[r²SCAN-D4/SMD//B3LYP-D4] wet-etch step in which aqueous HF₂⁻ breaks the Si-Ge bond of Si(OSiH₃)(GeH₃)₂-GeH₃ (cluster model for SiGe with native oxide on top), 1 M etchant, 3 more waters treated explicitly, associative channel (remark: this method missed its lab check; the change with temperature is unreliable; rough, as its top isn't a saddle; ωB97M-V's barriers for Ge and SiGe are far above those from measured etch rates): common logarithm of the transition-state theory (TST) rate per bond per second in 1 molar etchant at 80 °C = 2.1
[rev-vdW-DF2] I loss from adsorbed AlI₃ to give AlI₂* and I* on Al/Ni-terminated NiAl(110) with 12.8 atoms/nm² of predeposited Al, supercell area of 0.94 nm² (remark: this method missed its lab check on clean surfaces' barriers; the clean surface's value is doubtful): difference in gas-referenced transition-state energy between the covered and clean surfaces (covered − clean) = 0.53 eV
[LAK ΔSCF on r²SCAN geometries] low-density a-InGaZnO₄ (ρ = 5.24 g/cm³), O atom (neighbours Ga at 1.88 Å (which has 3 O), Ga at 1.88 Å (4 O), Zn at 2.08 Å (4 O), Zn at 2.34 Å (4 O); 2.84 Å from the defect) at an O vacancy holding one H (charge +1; as H on metal; the missing O was bonded to 1 In, 1 Ga and 1 Zn; nearest metals Ga at 1.5 Å, Zn at 2.4 Å, In at 3.3 Å, Zn at 3.4 Å and Zn at 3.4 Å) (remark: not checked against measurements; a learned potential made the glass; without the cell's charged background, about 0.2 eV higher per unit of positive charge): O 1s core-level shift (CLS) from the mean O binding energy in the pristine film = 0.69 eV
[one-shot HSE06 on r²SCAN+rVV10 orbitals and geometries] free-standing rock-salt (Fm-3m) MgO(100) slab with 8 cation layers, 2×2 supercell, 2 NH₃ adsorbed on each surface per 35 Å² cell (remark: not checked against measurements; sensitive to the arrangement of H): change in ionization potential relative to the bare film (from the bulk VBM, averaged over both surfaces) = -1.90 eV
[DFT (LDA)] layered hexagonal AlN alloyed with In (8.33% of the cation sublattice), flat layers imposed, Al₄₄In₄N₄₈ SQS supercell, one configuration, coherent with wurtzite (0001) at 0% biaxial strain (remark: the same calculation in HSE06 missed its lab check): calculated energy band gap (counting any defect levels) = 3.13 eV
[rev-vdW-DF2] reaction Ru(PhEt)* + O* → Ru(cyclo[C(CHCH3)CHCHCHCHCH])* + OH* on Ru(10-11), PhEt: ethylbenzene (remark: the barrier may be too low, as DFT didn't follow the whole path): length of the breaking C-H bond in the transition state = 1.67 angstrom, H-O separation at the saddle point for the nascent bond = 1.06 angstrom, ν_imag of the transition state (magnitude, slab frozen) = 169 cm⁻¹, net QTAIM charge on the adsorbate in the transition state = -0.46 e, ZPE difference between transition state and initial state = -0.12 eV
[RPBE] an O dangling bond (backed by one Si) near the interface of SiO2 on Si(001) (model 2), 3.4 Å into the amorphous SiO2 from interface 2, total charge 0, reaction: O-H + H′2 → O-H′ + HH′ (remark: one path at one site in one model; the same calculation in HSE06 missed its lab check): reactant-state energy measured from the neutral passivated site and a gas-phase H₂ molecule at infinite separation = 0.72 eV, transition-state energy E_TS referenced to the isolated neutral passivated dangling bond and H₂(g) = 3.16 eV, E_final − [E(isolated neutral passivated site) + E(H₂, gas)] = 0.68 eV
[DFT (LDA)] monoclinic P21/c HfO₂ with 12.5% cation-site In doping and 3.12% of O sites vacant for charge compensation, relaxed lattice parameters and positions (zero stress), one Hf₂₈In₄O₆₂ SQS, no configurational averaging (remark: not checked against measurements): calculated energy band gap (counting any defect levels) = 3.53 eV
[RPBE on r²SCAN geometries] WC (No. 187), Co-for-C substitution (remark: not checked against measurements): dissolution energy of Co with bulk Co and diamond as reference states = 5.62 eV
[HSE06-D3//r²SCAN+rVV10] AlMe2Cl adsorbed on AlN(0001), with OH on three in four of the top Al atoms and H2O on the rest, non-dissociative adsorption, θ = 1.00 nm⁻² (remark: not checked against measurements; the slab has an unscreened polarization field; the surface is metastable, as it has a lower form): adsorption energy referenced to ½ [Me2AlCl]2 = -1.16 eV
[PBE0-D3(BJ)//ωB97X-D3(BJ)] gas-phase dissociative ionization e⁻ + SnMe2(NH2) → SnMe2 + NH2⁺ + 2 e⁻ (remark: not checked against measurements): thermochemical threshold at 0 K = 13.21 eV
[PBE0-D3(BJ)//ωB97X-D3(BJ)] the gas-phase dissociative ionization e⁻ + C2F5COF → C2F5⁺ + FCO + 2 e⁻, parent molecule: pentafluoropropionyl fluoride: thermochemical threshold at 0 K = 12.83 eV
[ωB97M(2)//PBE0-D3(BJ)] gas-phase reaction Sn(NEt2)4 + HF → SnF(NEt2)3 + HNEt2 (remark: not checked against measurements): molar enthalpy of reaction, Δ_rH_m, at 298 K = -75.9 kJ mol⁻¹
[r²SCAN-D4//ωB97X-D3(BJ)] gas-phase dissociative ionization e⁻ + SiH2=NH → SiHNH⁺ (rearranged) + H + 2 e⁻, parent molecule: silanimine (remark: not checked against measurements): thermochemical threshold at 0 K = 9.60 eV
[B2GP-PLYP-D3(BJ)//ωB97X-D3(BJ)] gas-phase dissociative electron attachment e⁻ + InMe(O2CH) → InMe⁻ + O2CH (remark: not checked against measurements): thermochemical threshold at 0 K = 2.99 eV
[HSE06-D3(BJ)//r²SCAN+rVV10] a-Al₂O₃ slab with 7.2 surface OH per nm², reaction O-H* + SiH4 → O-SiH3* + H2, surface cell area 1.11 nm² (remark: r2SCAN+rVV10 missed its lab check on barriers; a higher saddle may lie on the way; an unconfirmed saddle; one patch of a glass that a learned potential made; other bonds change too; the slab has a lower form): ΔE_TS (vs. separated reactants) = 0.38 eV
[PBE0-D3(BJ) on r²SCAN+rVV10 geometries] a-Si:H with 10 at.% H (H₁₂Si₁₀₈ model), reaction Si-Si + NH3 → Si-NH2 + H-Si of one molecule with one Si-Si bond, one typical site, d(Si–Si) = 2.33 Å, attacked Si bound to 4 Si, leaving Si to 4 Si, ∠(attacked–leaving–neighbor) = 98°, 99°, 102° (remark: not checked against measurements; a learned potential made the glass; some cells of the glass have a lower form): energy of the pre-reaction complex relative to the gas-phase molecule and the bare glass = -0.18 eV
[DFT-r2SCAN] Pd segregant at the O-terminated Cu(111)/SiO₂(0001) coincidence interface (SiO₂ as α-quartz), Γ = 1/0.66 atoms/nm², 4:1 interface supercell, twisted by 0°, SiO₂ lattice strained 2.8% and 2.8% (remark: this method missed its lab check; an idealized interface, with no sites tried inside the SiO2; the fracture surfaces are metastable; the conductor would break within itself first; the bare oxygen-rich face may have a lower form): Rice-Wang strengthening energy per solute atom (positive = strengthening, negative = embrittling), solute remaining on the Cu surface = -0.23 eV, segregation-induced change in ideal work of fracture per unit area, solute ending up on the Cu fracture surface = -0.06 J m-2
[ωB97M-V/SMD//B3LYP-D4] the aqueous cleavage of the Ge-N bond of Ge(OH)3-NHGe(OH)3 (a cluster model of the oxidised surface of a nitride of Ge) by F⁻, 3 further explicit waters, etchant at 1 mol/L, associative path (remark: this method missed its lab check; in ωB97M-V/SMD it lies below a neighboring minimum, so is no barrier from that side): Gibbs free energy of TS3 (H transfer) relative to the separated reactants at 25 °C = 26.6 kJ mol⁻¹
[DD-RSH-CAM] zincblende GeSi (No. 216), Cu-for-Si substitution (remark: a lower state may be missing; a charge may not be stable; a further charge may be stable; this method missed its lab check): highest stable charge state = 1 e
[ωB97M-V//ωB97X-D3(BJ)] the gas-phase dissociative electron attachment e⁻ + InMe2(NH2) → InMe2⁻ + NH2 (remark: not checked against measurements): thermochemical threshold at 0 K = 2.07 eV
[r²SCAN-D4//PBE0-D3(BJ)] gas-phase reaction CH3C(CH2)CH3 → CH3CCH2 + CH3 (remark: not checked against measurements): 298 K enthalpy of reaction = 377.0 kJ mol⁻¹
[optB88-vdW//rev-vdW-DF2] CCC(ads) → C2(ads) + C(ads) on Rh(211) (remark: the same calculation in rev-vdW-DF2 missed its lab check): activation barrier relative to the adsorbed reactant = 1.06 eV
[r²SCAN+rVV10] interfacial Co in the Cu(111)/two-layer graphene coincidence supercell, one solute in every 0.66 nm², 12:13 surface cells coincident, 16.1° twist, graphene lattice strained by -1.5% and -1.5% (remark: not checked against measurements; an idealized interface, with no sites tried inside the graphene): free-surface segregation energy from a substitutional site in bulk Cu (negative if bound) (solute on the graphene fracture surface) = 3.61 eV
[DFT-HSE06] baddeleyite-type HfO₂, N-for-O substitution, on O bonded to 3 Hf at 2.08 Å on average, magnetization 1 μB per cell at charge +2 and 0 μB per cell at charge +1, not the lowest-energy form at charge +2 (remark: one charge is never the lowest (negative U); such values missed their lab check): luminescence band width at 0 K for capture of an electron by the defect with charge +2 = 0.58 eV
[ωB97M-V//ωB97X-D3(BJ)] gas-phase dissociation SnH2(OMe)2⁺ → SnH(OMe)2⁺ + H (remark: not checked against measurements): 0 K dissociation energy = 1.31 eV
[transition-state theory on ωB97M-V//r²SCAN+rVV10 with a CCSD(T) cluster correction] amorphous SiO₂ surface bearing 4.1 OH per square nanometre, etch step (*O)3SiF + H2O(g) → (*O)2SiF(OH) + *OH (H2O breaking the Si-O back bond), initial Si site coordination: 1 F at 1.58 Å + 3 O at 1.60/1.61/1.64 Å, A_cell = 1.45 nm² (remark: r2SCAN+rVV10 missed its lab check on barriers; a higher saddle may lie on the way; one patch of a glass that a learned potential made; one site of one small amorphous model; the reference surface relaxed to a lower form; the surface is metastable, as it has a lower form): log10(rate/s⁻¹) per free site, from the gas at 1 Torr and 25 °C = -13.8, log10(rate/s⁻¹) per free site, from the gas at 1 Torr and 250 °C = -7.3, log10(rate/s⁻¹) per free site, from the gas at 1 Torr and 600 °C = -3.8, lg(k/s⁻¹) at 25 °C, reactant already adsorbed = -12.2, lg(k/s⁻¹) at 250 °C, reactant already adsorbed = -1.9, lg(k/s⁻¹) at 600 °C, reactant already adsorbed = 3.6
[DFT-HSE06] Li₂AgSn₂ (No. 141), r2SCAN-relaxed structure: ⟨v_F⟩ = 9.82 ×10⁵ m/s
[rev-vdW-DF2] the reaction CH2CHCH* → CH2CHC* + H* on Ir(111): length of the breaking C-H bond in the transition state = 1.50 angstrom, ν_imag of the transition state (magnitude, slab frozen) = 799 cm⁻¹, net QTAIM charge on the adsorbate in the transition state = -0.35 e, ZPE difference between transition state and initial state = -0.12 eV
[r²SCAN+rVV10//rev-vdW-DF2] the reaction BBB* → B2* + B* on Mo(110) (remark: not checked against measurements): reaction energy E_rxn, non-interacting separate adsorbates = 0.67 eV
[ωB97M-V//PBE0-D3(BJ)] gas-phase reaction B(OiPr)3 + HF → BF(OiPr)2 + iPrOH (remark: not checked against measurements; the barrier from the reactants' complex may be much higher): apparent enthalpy barrier of the single step at 298 K, relative to infinitely separated reactants = 62.2 kJ mol⁻¹, single-step Gibbs energy of the transition state relative to separated reactants at 298 K and 1 bar = 105 kJ mol⁻¹, single-step Gibbs energy of the transition state relative to separated reactants at 500 K and 1 bar = 134 kJ mol⁻¹, single-step Gibbs energy of the transition state relative to separated reactants at 700 K and 1 bar = 164 kJ mol⁻¹
[r²SCAN ΔSCF on r²SCAN+rVV10 geometries] gaseous hexacarbonylchromium (Cr(CO)6), Cr atom (bonded to 6 C), isolated molecule (remark: its calibration, in a metal, may not carry over; less sure for a transition metal in a compound): chromium 2p3/2 ionisation energy referred to the vacuum level and calibrated against one measured line = 581.66 eV